Simulation summary

LiYAgP₂ in #47 | LAK | density of electronic states g(E) within roughly 0.2 eV on either side of the Fermi level 0.288 states/eV per atom
Pd₂AuIn in #225, under 2.5 GPa pressure | DFT (PBEsol) | density of electronic states g(E) within roughly 0.2 eV on either side of the Fermi level 0.376 states/eV per atom | mean carrier speed at the Fermi energy 9.085 10⁵ m/s
Sb₂S₂Te in #139, under 3 GPa pressure | revPBE (remark: doubtful) | density of electronic states g(E) within roughly 0.2 eV on either side of the Fermi level 0.119 states/eV per atom
NaSbO₃ in #221 | DFT-LDA | density of electronic states g(E) within roughly 0.2 eV on either side of the Fermi level 0.172 states/eV per atom
ordered Cd₀.₅Hg₀.₅Se in #123 | DFT (PBEsol) | density of electronic states g(E) within roughly 0.2 eV on either side of the Fermi level 0.344 states/eV per atom | mean carrier speed at the Fermi energy 6.163 10⁵ m/s
PbGe₇ in #156 | DFT-LDA | density of electronic states g(E) within roughly 0.2 eV on either side of the Fermi level 0.147 states/eV per atom
TiNiCu in #107 | DFT (PBE) | density of electronic states g(E) within roughly 0.2 eV on either side of the Fermi level 0.459 states/eV per atom | mean carrier speed at the Fermi energy 3.617 10⁵ m/s
Fe₄Co₃Ni in #229, uniaxial [111] strain of -2% | DFT (PBE) | density of electronic states g(E) within roughly 0.2 eV on either side of the Fermi level 1.060 states/eV per atom | spin polarization near E_F -71.77 % | maximum site-projected spin moment 2.741 μB | strain energy per atom 4.632 meV per atom | applied uniaxial stress (σ > 0 for tension) -6.608 GPa
Si₂C₃ in #160, under 6 GPa pressure | r2SCAN meta-GGA | density of electronic states g(E) within roughly 0.2 eV on either side of the Fermi level 0.051 states/eV per atom
TiNi₂Au in #225 | DFT (PBE) | density of electronic states g(E) within roughly 0.2 eV on either side of the Fermi level 1.030 states/eV per atom | mean carrier speed at the Fermi energy 3.104 10⁵ m/s
ordered NiGe₀.₅Si₀.₅ in #31, uniaxial [010] strain of +1% | PW91 | density of electronic states g(E) within roughly 0.2 eV on either side of the Fermi level 0.295 states/eV per atom
Hf₂Nb₂CN₃ in #6, (001) in-plane biaxial strain of +1.5%, no out-of-plane cell relaxation | r2SCAN meta-GGA | density of electronic states g(E) within roughly 0.2 eV on either side of the Fermi level 0.253 states/eV per atom | strain energy per atom 10.11 meV per atom | mean in-plane stress σ_∥ (positive = tensile) 9.479 GPa
Ni4GeSi3 in R3 | DFT-LDA | density of electronic states g(E) within roughly 0.2 eV on either side of the Fermi level 0.351 states/eV per atom
ZrGa₂ in #70 | rSCAN | density of electronic states g(E) within roughly 0.2 eV on either side of the Fermi level 0.673 states/eV per atom
MoAsBr in #187 | rev-vdW-DF2 | density of electronic states g(E) within roughly 0.2 eV on either side of the Fermi level 0.942 states/eV per atom
MnFeNi in P3m1 | DFT (PBE) | density of electronic states g(E) within roughly 0.2 eV on either side of the Fermi level 1.256 states/eV per atom | mean carrier speed at the Fermi energy 2.832 10⁵ m/s
Hf₃Ti₂CN₄ in #160 | WC | density of electronic states g(E) within roughly 0.2 eV on either side of the Fermi level 0.341 states/eV per atom
MnCo₇ in #123, +4.5% [100] uniaxial strain, lateral dimensions fixed | DFT (PBEsol) | density of electronic states g(E) within roughly 0.2 eV on either side of the Fermi level 1.512 states/eV per atom | spin polarization near E_F -29.28 % | applied uniaxial stress (σ > 0 for tension) 8.985 GPa
SnSb₂Se₂Te₂ in #166, +0.8% equibiaxial strain in (0001) | DFT (PBEsol) | density of electronic states g(E) within roughly 0.2 eV on either side of the Fermi level 0.252 states/eV per atom | strain energy per atom 0.720 meV per atom | mean in-plane stress σ_∥ (positive = tensile) 0.473 GPa
Ru₅Ni₃ in #25 | DFT (PBEsol) | density of electronic states g(E) within roughly 0.2 eV on either side of the Fermi level 1.206 states/eV per atom
ScZr₂C₃ in #139, (110) in-plane biaxial strain of +4.5%, no out-of-plane cell relaxation | DFT (PBE) | density of electronic states g(E) within roughly 0.2 eV on either side of the Fermi level 0.353 states/eV per atom
Co₄Ni₃Cu in #47, uniaxial [010] strain of +1.5% | DFT-LDA | density of electronic states g(E) within roughly 0.2 eV on either side of the Fermi level 1.189 states/eV per atom | spin polarization near E_F -71.18 % | maximum site-projected spin moment 1.636 μB | strain energy per atom 1.409 meV per atom | applied uniaxial stress (σ > 0 for tension) 3.252 GPa
PtPdTe₂Se₂ in #6, uniaxial [010] strain of +2.4% | LAK | density of electronic states g(E) within roughly 0.2 eV on either side of the Fermi level 0.363 states/eV per atom
Sr₂CdFeO₄ in #139, -1.6% equibiaxial strain in (100) | BLYP | density of electronic states g(E) within roughly 0.2 eV on either side of the Fermi level 0.527 states/eV per atom | spin polarization near E_F -71.10 % | maximum site-projected spin moment 2.481 μB